First-principles data

| Compound | Space group | Method | Remark | Electron effective mass [electron masses] |
|---|---|---|---|---|
| Fe5GeRuSi2Ti3 | Cm, monoclinic | BEEF-vdW | doubtful: the gap is so narrow that the bands may be inverted | 1.85 |
| K2MoO8PbW | R3m, rhombohedral | r²SCAN | doubtful | 1.83 |